AlIn$_{2}$AsP$_{2}$ (space group P2) by r2SCAN+rVV10 → computed VBM–CBM gap 0.8 eV